CHGNet 0.3.0 (machine-learned potential) run on SrCo2O3 [#65], under biaxial strain of +1.6% in the (010) plane (remark: doubtful: it relaxed to a cell whose proportions differ from the given one's by over 8%) finished: strain-induced change in total energy = 1.345 meV atom⁻¹, mean in-plane stress σ∥ (positive = tensile) = 0.748 GPa
GFN1-xTB (tight binding) run on Al4As3Sb [R3m], -1% biaxial strain in the (0001) plane finished: strain-induced change in total energy = 1.796 meV atom⁻¹, mean in-plane stress σ∥ (positive = tensile) = -1.295 GPa
PBE+D3(BJ) run on TiMoS4 [#187], +1.5% uniaxial strain parallel to [1-100] finished: strain-induced change in total energy = 1.914 meV atom⁻¹, σ_uniaxial (tensile > 0) = 2.518 GPa
MEAM (force field) run on MnFe2Co [#47], -2.25% uniaxial strain parallel to [100] finished: strain-induced change in total energy = 1.873 meV atom⁻¹, σ_uniaxial (tensile > 0) = -2.359 GPa
PET-OMAD-S (machine-learned potential) run on 4H-SiC [P63mc], -3.6% biaxial strain in the (0001) plane, other dimensions held finished: strain-induced change in total energy = 52.67 meV atom⁻¹, mean in-plane stress σ∥ (positive = tensile) = -24.39 GPa
PET-OMAD-S (machine-learned potential) run on YInSc2Al2N6 [#5], +1.6% uniaxial strain parallel to [010] finished: strain-induced change in total energy = 2.792 meV atom⁻¹, σ_uniaxial (tensile > 0) = 4.972 GPa
PET-MAD-S 1.6 (machine-learned potential) run on SnSi3O8 [Cmmm], +2.4% uniaxial strain along [100], other dimensions held finished: strain-induced change in total energy = 8.317 meV atom⁻¹, σ_uniaxial (tensile > 0) = 12.17 GPa
PBEsol run on ZrMo5N6 [#12], under biaxial strain of +3% in the (010) plane (remark: doubtful) finished: strain-induced change in total energy = 39.30 meV atom⁻¹
PBE run on Al3P2As [#44], under biaxial strain of +2.4% in the (001) plane finished: strain-induced change in total energy = 8.865 meV atom⁻¹, mean in-plane stress σ∥ (positive = tensile) = 2.677 GPa
PET-MAD-S 1.6 (machine-learned potential) run on MgZn4S3Se2 [#160], uniaxially strained by +2.4% along [1-100], zero transverse strain finished: strain-induced change in total energy = 3.952 meV atom⁻¹, σ_uniaxial (tensile > 0) = 2.451 GPa
vdW-DF-C09 run on wurtzite cadmium selenide [#186], under biaxial strain of +1.5% in the (0001) plane finished: strain-induced change in total energy = 3.082 meV atom⁻¹, mean in-plane stress σ∥ (positive = tensile) = 1.112 GPa
PET-OMat-S (machine-learned potential) run on Ni3Sn2Bi2 [#12], under biaxial strain of +0.75% in the (001) plane finished: strain-induced change in total energy = 0.775 meV atom⁻¹, mean in-plane stress σ∥ (positive = tensile) = 0.822 GPa